First-principles data

diamond cubic Si (Fd-3m), Bi on Si's site next to Sb on Si's site, net spin 1 μB at charge +1 and 0 μB at charge 0 by r2SCAN + one-dimensional multiphonon theory with HSE06 coupling (remark: it has rearranged away from the named sites; the pair isn't bound at some charges; one vibration describes it poorly; from an extrapolated curve; such values missed their lab check badly, and real capture can be far faster) => σp (direct multiphonon, 300 K, q = 0) 1.3e-16 cm²